Simulation summary

Within r2SCAN meta-GGA, ScMn2Pt9 in P4/mmm is found to have an average Sc Bader charge of 1.72 e, an average Mn Bader charge of 1.12 e and an average Pt Bader charge of -0.44 e. Within r2SCAN meta-GGA, Co2CrGe in P4/mmm is found to have an average Co Bader charge of -0.34 e, an average Cr Bader charge of 0.72 e and an average Ge Bader charge of -0.04 e.